Simulation summary

[r2SCAN+rVV10 + transition-state theory with a kT/h prefactor] normal Si-Si bond near the interface between SiO₂ and Si₀.₇₅Ge₀.₂₅(001) strained to the Si lattice constant, 1.6 Å into the Si0.75Ge0.25 from interface 1, total charge 0, reaction: Si-Si + H2 → Si-H + H-Si (remark: one path at one site in one model; not checked against measurements): log10 of the zero-point-corrected reverse rate per second (at 125 °C) = -5.3, log10 of the zero-point-corrected reverse rate per second (at 400 °C) = 2.4
[r2SCAN+rVV10 + transition-state theory with a kT/h prefactor] SiO₂ on (110) silicon, Si dangling bond (backed by three Si, a centre of the Pb family) near the interface, 0.9 Å into the Si from interface 1, total charge 0, reaction: Si• + NH3 → Si-NH2 + H (remark: one path at one site in one model; the released atom ends up bonded, not free; an end point may not be fully relaxed; more than one step, with one saddle converged; not checked against measurements): log10 of the zero-point-corrected reverse rate per second (at 125 °C) = 6.8, log10 of the zero-point-corrected reverse rate per second (at 400 °C) = 9.5
[RPBE + transition-state theory with a kT/h prefactor] near-interfacial dangling bond on a C atom that replaces a top-layer Si and bonds to three other C atoms in SiO₂-covered polar-face 4H-SiC (model 4), 0.9 Å into the 4H-SiC from interface 1, the Si face, (0001), of 4H-SiC against SiO2, total charge 0, reaction: C-H + H2O → C-OH + H2 (remark: one path at one site in one model; the products have a lower arrangement; not checked against measurements): log10 of the zero-point-corrected reverse rate per second (at 125 °C) = -5.5, log10 of the zero-point-corrected reverse rate per second (at 400 °C) = 2.2
[HSE06 + transition-state theory with a kT/h prefactor] Si dangling bond with two Si and one O back bonds near the interface of Si(001) with a HfO₂/SiO₂ stack, 0.6 Å into the Si from interface 1, the upper (001) face of Si against SiO2, total charge 0, reaction: Si• + NH3 → Si-NH2 + H (remark: one path at one site in one model; the bonds that change differ from those named; the released atom ends up bonded, not free; may include a change elsewhere in the stack; the products have a lower arrangement; not checked against measurements): log10 of the zero-point-corrected reverse rate per second (at 125 °C) = 3.3, log10 of the zero-point-corrected reverse rate per second (at 400 °C) = 7.4
[HISS + transition-state theory with a kT/h prefactor] O vacancy near the amorphous SiO₂/amorphous InGaZnO₄ interface (model 2), 5.3 Å into the amorphous SiO2 from interface 2, total charge +1, reaction: among the atoms of Si-H-Si, a step that breaks O-Si and Si-H and forms Si-Si and O-H (remark: one path at one site in one model; a more direct path may be much lower; an end point may not be fully relaxed; may include a change elsewhere in the stack; more than one step, with one saddle converged; the products have a lower arrangement; not checked against measurements): log10 of the zero-point-corrected reverse rate per second (at 125 °C) = -6.9, log10 of the zero-point-corrected reverse rate per second (at 400 °C) = 1.4